First-principles data

Ga$_2$AsSb (#115) | GGA-PBE | volume 21.8 Å³ per atom
Ga$_2$InN$_3$ (#164), uniaxial strain ε = -2% along [11$\bar{2}$0] | GFN1-xTB (tight binding) | energy relative to the unstrained cell 2.467 meV/atom | uniaxial stress, positive in tension -3.363 GPa
BAsO4 (P21), at 15 GPa | LDA | computed smallest direct gap 4.297 eV
PtNi3Al4 (P4/mmm), -3% uniaxial strain along [110] | GGA-PBE | density of states within about 0.2 eV of the Fermi level 0.422 states/eV per atom
trigonal Te | r²SCAN | elastic Debye temperature 139.8 K [measured: Debye temperature 153 K (trigonal)]
GeSi$_9$ (#119), uniaxial strain ε = +1.6% along [100] | GGA-PBEsol | energy relative to the unstrained cell 2.447 meV/atom | uniaxial stress, positive in tension 2.419 GPa
TaSbO$_5$ (#6) | PET-OMat-S (machine-learned potential) | volume 14.1 Å³ per atom
SrCaAsCl (#47) | rev-vdW-DF2 | shear modulus (Hill average) 27.35 GPa | Young's modulus (Hill average) 66.45 GPa | Poisson's ratio (Hill average) 0.215 | longitudinal speed of sound in a polycrystal 4.675 km/s | transverse speed of sound in a polycrystal 2.817 km/s | elastic Debye temperature 303.0 K
Ti$_2$Ga$_2$SnGe (#99) | SevenNet-l3i5 (machine-learned potential) (remark: without LO-TO splitting) | top optical phonon 293 cm⁻¹
orthorhombic CaCl2 (Pnnm) | GGA-PBEsol | computed smallest direct gap 5.377 eV [measured: band gap 10.5 eV (single crystal, XPS and quantum yield)]
WZrSe$_4$ (#187) | optB88-vdW (remark: doubtful) | density of states within about 0.2 eV of the Fermi level 0.188 states/eV per atom
Ga$_2$AlN$_3$ (#119) | r²SCAN | transverse speed of sound in a polycrystal 4.760 km/s | elastic Debye temperature 706.8 K